ferroelectric Pca2_1 ZrO2(001) film sandwiched between Ti-terminated TiN(111) electrodes under short-circuit conditions, 8 cation planes thick, rock-salt TiN strained to fit the film, abrupt single-domain model, polarization counted from cubic fluorite, with 1 O added for each outermost cation at its top interface, polarized toward the top interface / spin-polarized r2SCAN+rVV10 on geometries relaxed without spin (remark: not checked against measurements; includes any change in the interface's reconstruction) / excess-oxygen formation energy at the initially stoichiometric interface (uncorrected, chemical potential set by O2 at 0 K): -5.57 eV per O added